Calculated properties

crystal, system, functional, remark, initial-state contribution to the C 1s core-level shift relative to substitutional C on the Al site in charge state +1 [eV]
alpha-Al2O3, "substitutional Y impurity at the Al site next to a substitutional C impurity at the Al site, charge -1, atom: C with 3 O at 1.47 to 1.52 Å and 1 Al at 2.07 Å, part of the defect", r2SCAN ΔSCF, such values missed their lab check, -4.65